* AuScTe₂ [P2₁/c]: r²SCAN+rVV10 shifted to the HSE06 gap refractive index at 589 nm (at 23° from a) 3.90, refractive index at 589 nm (at 51° from c) 4.40, refractive index at 589 nm (along b) 4.98